Simulation summary

compound; space group; method; remark; formation energy [eV per atom]
PdAu2Cu9; P-3m1; r2SCAN+SOC; -; -0.1
IrMnTe4; P2/m; rVV10; -; -0.2
Ca3PF3; P2_1/m; SevenNet-0 (machine-learned potential); -; -2.8
YPd7; Fm-3m; hybrid DFT (HSE06); -; -0.6
ZrTiPbO2; Cmcm; DFT (r2SCAN); -; -2.1
Mg2PdAg; Fm-3m; BLYP; -; -0.6
ordered Sn1.25Si0.75C; P3m1; PET-MAD-S 1.6 (machine-learned potential); -; 0.5
SrRuO4F; C2/m; SevenNet-l3i5 (machine-learned potential); -; -1.7
Ti2AgAl3; R-3m; SevenNet-0 (machine-learned potential); -; -0.3
GaBP2; P3m1; DFT (PBEsol); -; -0.2
Ba2Nb2O7; C2/m; DFT (r2SCAN); -; -3.1
YLuV2O8; I-4; hybrid DFT (HSE06); -; -3.1
TiAs2O6Br2; P-3; rVV10; -; -1.5
CaRh3InGe; P-6m2; DFT (r2SCAN); -; -0.6
NbTa2Mo6; P-31m; MS1; -; -0.1
ordered LiAl0.5In0.5Se2; I-4; SOGGA11; doubtful: it includes the strain energy of another functional's geometry; -0.9
ordered K2Si0.5Ge0.5P2; I222; SevenNet-0 (machine-learned potential); -; -0.5
Cs2GeP2; Ibam; hybrid DFT (HSE06); -; -0.4
TiRhPdCu; Pmmm; DFT-LDA; doubtful: it includes the strain energy of another functional's geometry; -0.6
Zn3CdSSe2Te; Pm; SCAN; doubtful: it includes the strain energy of another functional's geometry; -0.7
LiYS2; I41/amd; mBEEF; -; -2.1
Y3ZnCd2In6; C2/m; hybrid DFT (HSE06); -; -0.5
CaLu2Ru; P4/mmm; PET-OMat-S (machine-learned potential); -; -0.3
TlBiS2; R3m; DFT (r2SCAN); -; -0.5
Ba2GeSe4; P2_1/m; DFT (PBEsol); -; -1.4
AgAuN4Te2; P-1; r2SCAN+D3(BJ); -; 0.1
Ta5VPd4; Cmmm; rev-vdW-DF2; doubtful: it includes the strain energy of another functional's geometry; -0.3
Mg4GaSn; P4/mmm; hybrid DFT (HSE06); -; -0.1
La2ZnTiO6; R-3; DFT (PBEsol); -; -3.0
Cd3BeSe4; R3m; DFT (PBEsol); -; -0.5
GaAl2BAs4; P3m1; DFT-LDA; -; -0.1
Ga2GeTe4; C2/m; MACE-MPA-0 (machine-learned potential); -; -0.2